Simulation summary

Compound & Space group & Functional & V/N [Å³ per atom] \\
\hline
NaSrSb & P-62m & r2SCAN & 31.9 \\